| formula | system | functional | remark | result |
|---|---|---|---|---|
| dimerized Si(100)-(2×1) with one terminal Si-H bond per dimer atom | etch step (*Si)2(*SiH)SiF + HF(g) + H2O(g) → (*Si)2SiF2 + *SiH2 + H2O(g) (HF breaking the Si-Si dimer bond, with H2O as the proton's relay; doped with As; As in place of a subsurface Si, two bonds from the site), in-plane cell area of 1.18 nm² | r2SCAN+rVV10 | a state is metallic, and so sensitive to the k-mesh; the saddle covers only part of the step | TS imag. freq. (lower limit) 394 cm^-1 |
| hydroxylated α-cristobalite SiO₂(101) surface with a single-silanol density of 4.9 OH/nm² | etch step (*CH2)SiF2(CH3) + HF(g) + H2O(g) → *CH3 + H2O(g) + SiF3(CH3)(g) (HF breaking the last Si-C back bond, with H2O as the proton's relay), cell area 1.63 nm² | r2SCAN+rVV10 | - | lower-bound estimate of the imaginary harmonic frequency at the transition state 705 cm^-1 |
| dimerized Si₀.₅Ge₀.₅(100) with OH at the Si end and H at the Ge end of each dimer, on alternating sides of the row | etch step (*Ge)2(*GeH)Si(OH) + HCl(g) → (*Ge)2(*GeH)SiCl + H2O(g) (HCl replacing OH), at the Si atom initially bonded to one O (1.66 Å) and three Ge (2.39, 2.39, 2.46 Å), 1.66 Å bond cleaved, 1.22 nm² surface cell | r2SCAN+rVV10 | one random arrangement of the alloy; so low a frequency is only rough | TS imag. freq. (lower limit) 105 cm^-1 |
| β-Si₃N₄(0001) with NH₂ and NH coverages of 6.0 and 6.0 nm⁻² | etch step (*N)2(*NH)Si(OH) + HF(g) → (*N)2(*NH)SiF + H2O(g) (HF replacing OH), in-plane cell area of 1.50 nm² | r2SCAN+rVV10 | so low a frequency is only rough | TS imag. freq. (lower limit) 188 cm^-1 |